DFT (PBEsol) run on HfO2(-111) (monoclinic, hydroxylated, terminal OH 2.3/nm², bridging OH 2.3/nm²), band of the antisymmetric C-H stretch of CH2 bonded to C and Si (mixed with the antisymmetric C-H stretch of CH2 bonded to two C; one mode per cell) at the reacting site after the step O-H* + Si(nPr)Cl3 → O-Si(nPr)Cl2* + HCl, cell area 1.3 nm² (remark: not checked against measurements; the product may have lower forms; rough, from few k-points) finished: infrared intensity per cell, sum of the two in-plane polarizations = 11 km/mol
r2SCAN+rVV10 run on normal-density amorphous SiO2 generated by bond switching, one HF molecule, at one cell's bottleneck, in a ring of 7 Si and 7 O atoms, centred 2.41 Å from the nearest atom of the undisturbed glass, closest contact H to O 1.66 Å, at the transition state (remark: the glass is a bond-switching model) finished: ω_harm of the guest (highest mode, fixed host) = 3590 cm^-1, 2nd largest harmonic wavenumber of the guest species with the host immobilized = 760 cm^-1, 3rd highest guest harmonic frequency in the frozen-host approximation = 620 cm^-1, harmonic vibrational frequency of the guest's 4th highest mode with the glass atoms frozen = 210 cm^-1, harmonic vibrational frequency of the guest's 5th highest mode with the glass atoms frozen = 170 cm^-1